First-principles data

La3Rh2Zn4 (C2/m, #12) was studied in DFT-r2SCAN, where its elastic constant (C46) equals 5.0 GPa. Within r2SCAN+rVV10, C18H32MnN2O8P2 (P-1) is found to have a field gradient Vzz (N) of -8.04 ×10²¹ V/m², a field gradient's asymmetry (N) of 0.27, a quadrupole coupling size (N) of 3.97 MHz, a highest NQR line (N) of 3.24 MHz, a field gradient Vzz (Mn) of 2.71 ×10²¹ V/m² and a field gradient's asymmetry (Mn) of 0.45. Within r2SCAN + SOC, NaHP2O6 (C2/c, #15) is found to have a valence spin splitting of 0.00 meV, a valence spin splitting coefficient α of 0.00 eV Å, a conduction spin splitting of 0.00 meV and a conduction spin splitting coefficient α of 0.00 eV Å. Within DFT-r2SCAN, ZrTiRh2 (Cmcm) is found to have an interband ε2 (3 eV) of 22 and an interband ε2 (5 eV) of 12. Within DFT-r2SCAN, Fe6NiGaN2 (Fm-3m, #225) is found to have a site moments (Fe) of 2.35 μB, a site moments (Ni) of 0.85 μB, a site moments (Ga) of -0.16 μB and a site moments (N) of 0.04 μB. Within r2SCAN+rVV10, Ca2Mg(NO3)6·12H2O (R-3, #148) is found to have a mean Bader basin volume (Ca) of 11.2 Å³, a mean Bader basin volume (Mg) of 4.7 Å³, a mean Bader basin volume (N) of 5.6 Å³, a mean Bader basin volume (H) of 1.8 Å³ and a mean Bader basin volume (O) of 15.8 Å³. La4Al2O9 (P21/c, #14) was studied in DFT-r2SCAN, where its electrons per atom (filled shells, O 2p) equals 4.9 and its band centre from the valence band top (filled shells, O 2p) equals -1.37 eV. Within DFT-r2SCAN, WRh2Zn (P4/mmm, #123) is found to have an interband ε2 (3 eV) of 20 and an interband ε2 (5 eV) of 11. Co4RhAl5 (P4/mmm, #123) was studied in DFT-r2SCAN, where its field gradient Vzz (Rh) equals 2.39 ×10²¹ V/m² and its field gradient's asymmetry (Rh) equals 0.00. Cs2KGaH6 (Fm-3m, #225) was studied in DFT-HSE06, where its calculated least direct gap equals 3.30 eV and its calculated band gap with spin-orbit coupling equals 2.84 eV. Y2Ir2Zn (Immm, #71) was studied in DFT-r2SCAN, where its shear modulus equals 43.5 GPa, its Young's modulus equals 117 GPa, its Poisson ratio equals 0.35, its density equals 10.5 g/cm³, its hydrostatic bulk modulus equals 128 GPa and its universal anisotropy index equals 0.65. C14H10Au2CuN6 (P21/c, #14) was studied in r2SCAN+rVV10, where its calculated least direct gap slope with log volume equals 2.02 eV and its hydrostatic bulk modulus equals 14.2 GPa.